DFT results

With SevenNet-l3i5 (machine-learned potential), we obtain for the neutral ruthenium vacancy (V_Ru) in Al2CoRu in P4/mmm (pure-element reservoirs, 32-atom supercell) an E_f of 1.10 eV.
Calculations on a neutral O vacancy (site 1 of 3) in Sn3GeO8 in Immm (24-atom cell, from the pure elements) with DFT (r2SCAN) (remark: doubtful: it includes the strain energy of another functional's geometry) yield an E_f of 4.43 eV.
With DFT-LDA, we obtain for the neutral calcium vacancy (V_Ca) in Ga2CaP2 in P6_3/mmc (pure-element reservoirs, 30-atom supercell) (remark: doubtful: it includes the strain energy of another functional's geometry) an E_f of 3.87 eV.
Calculations on the neutral aluminum vacancy (V_Al) (site 1 of 2) in Al3MgB8 in Pmmm (pure-element reservoirs, 48-atom supercell) with DFT (PBEsol) (remark: doubtful) yield an E_f of 1.00 eV.
With DFT (PBE), we obtain for a neutral gallium-on-aluminum antisite (Ga_Al) in AlGa2As3 in P3m1 (pure-element reservoirs, 24-atom supercell) an E_f of 0.28 eV.
Calculations on a neutral Pb-on-Se antisite (site 1 of 2) in Pb5S2Se3 in C2/m (30-atom cell, from the pure elements) with rSCAN (remark: doubtful: it includes the strain energy of another functional's geometry) yield an E_f of 2.98 eV.
With MACE-MPA-0 (machine-learned potential), we obtain for neutral interstitial sulfur (S_i) in Zn4SSeTe2 in P-42m (pure-element reservoirs, 32-atom supercell) an E_f of 0.94 eV.
Calculations on the neutral gold vacancy (V_Au) (next to 4 Ag and 8 Au) in Au5Ag3 in I4/mmm (gold-rich, 32 atoms/cell) with DFT (PBEsol) yield an E_f of 0.88 eV.
With WC, we obtain for the neutral nitrogen vacancy (V_N) (next to 6 W) in W2TaN3 in P-6m2 (pure-element reservoirs, 24-atom supercell) (remark: doubtful: it includes the strain energy of another functional's geometry) an E_f of 0.05 eV.
Calculations on a neutral indium-on-gallium antisite (In_Ga) (site 2 of 2) in Ga4InP5 in Imm2 (pure-element reservoirs, 30-atom supercell) with DFT (PBE) yield an E_f of 0.50 eV.
With DFT (PBE), we obtain for a neutral tungsten-on-niobium antisite (W_Nb) in NbWSi4 in C2/m (pure-element reservoirs, 36-atom supercell) an E_f of 0.41 eV.
With DFT (PBE), we obtain for a neutral silicon-on-germanium antisite (Si_Ge) (site 3 of 4) in Ge4SiC in P3m1 (pure-element reservoirs, 24-atom supercell) an E_f of -0.08 eV.